First-principles data

With vdW-DF2, we obtain for orthorhombic ordered Ag2Al0.5Ga0.5 (Pmc2_1, no. 26) a density of states within about 0.4 eV of the Fermi level of 0.239 states/eV per atom.
Calculations on tetragonal V5Se2 (I4/mmm, no. 139) (+4.5% shear strain between [100] and [001]) with r2SCAN+D3(BJ) yield a density of states within about 0.2 eV of the Fermi level of 0.803 states/eV per atom, an energy relative to the unstrained cell of 0.307 meV/atom and a shear stress of 0.492 GPa.
With HSE06 hybrid DFT, we obtain for Mn2MoS2Se4 (P3m1) a computed band gap of 0.00 eV.
Calculations on tetragonal CdSc2Ni (P4/mmm, no. 123) with r2SCAN meta-GGA yield a density of 5.777 g/cm³, a mean distance to the nearest neighbour of 2.827 Å, a lattice constant a of 3.228 Å, a lattice constant c of 7.201 Å and a mean distance from the Cd site to its 12 nearest neighbours of 3.137 Å.
With LC-ωPBE, we obtain for stannite-type CuMn2InSe4 (I-42m) a net magnetic moment of 0.00 μB/atom.
Calculations on Pt4NiAg (P4/mmm) (spins alternating (110) planes) with r2SCAN meta-GGA yield a density of 17.61 g/cm³ and a mean distance to the nearest neighbour of 2.678 Å.
Calculations on orthorhombic Rb3ReO4 (Imm2, no. 44) (+1.2% uniaxial strain along [001]) with DFT (PBEsol) yield a lattice constant a of 6.387 Å, a lattice constant b of 9.081 Å, a lattice constant c of 6.051 Å, a density of 4.793 g/cm³, a mean distance to the nearest neighbour of 2.159 Å and a shortest distance from Re to its first shell of neighbours of 1.797 Å.
Calculations on tetragonal Pd8Cu (I4/mmm, no. 139) with WC yield a volume of 14.3 Å³/atom.
With DFT (PBEsol), we obtain for tetragonal double perovskite Cs2AgAuCl6 (+2.4% uniaxial strain along [001], other dimensions held) (remark: doubtful) a mean electronic relative permittivity of 8.989 and a long-wavelength refractive index (mean over directions) of 2.998.
With GAM, we obtain for trigonal LaYCu2O4 (P-3m1, no. 164) a mean electron effective mass of 1.01 m_e.
Calculations on PtCu (C2) (-2.4% biaxial strain in the (100) plane) with EAM (force field) yield a volume of 12.5 Å³/atom.
With BEEF-vdW, we obtain for trigonal Co3NiGa2 (P-3m1, no. 164) a density of states within about 0.2 eV of the Fermi level of 0.809 states/eV per atom, a spin polarisation near the Fermi level of -25.35 % and a largest spin moment on one atom of 0.808 μB.